Calculated properties

DFT-HSE06 gives RbTh2(AsO4)3 in C2/c a theoretical least direct gap of 6.19 eV.
DFT-r2SCAN gives SmScS3 in Pnma (remark: 4f levels left out) a theoretical least direct gap of 2.23 eV.